[rev-vdW-DF2//r2SCAN+rVV10] initially unpassivated aluminum (100) surface with fluorine adsorbed to an areal density of 9.4 atoms/nm², reaction F(g) → F(surface), 1.27 nm² supercell (remark: r2SCAN+rVV10 missed its lab check; a rebuilt layer, which a real surface needn't reach): mean reaction energy (from zero up to this coverage) = -5.71 eV
[rev-vdW-DF2//r2SCAN+rVV10] Cl-substituted a-HfO₂, 3.3 of the initial 6.7 OH per nm² exchanged for Cl, reaction OH(surface) + HCl(g) → Cl(surface) + H2O(g), 1.20 nm² supercell (remark: not checked against measurements; a rebuilt layer, which a real surface needn't reach; one patch of a glass that a learned potential made): mean reaction energy (from zero up to this coverage) = -0.37 eV, mean reaction energy (from 1.7 per nm² up to this coverage) = -0.25 eV